Computed values

formula  symmetry  case  method  remark  result
spinel MgY2Te4  -  -  hybrid DFT (HSE06)  -  calculated least direct gap 1.30 eV
orthorhombic Ra3SiO  No. 62  (121)-oriented surface  r2SCAN+rVV10  -  surface energy 0.5 J/m²
rhombohedral RhCuK2Cl6  No. 148  temperature: 600  scattering in proportion to the density of states in r2SCAN  -  Seebeck coefficient without doping at 600 K, with scattering in proportion to the density of states -579 μV/K
Y2O3 containing four-coordinated fluorine next to titanium at a relative chemical potential Δμ(O) of −4.5 eV  -  -  VASP (PBEsol, Makov-Payne)  Fermi level 2 eV below the conduction edge  formation energy -2.79 eV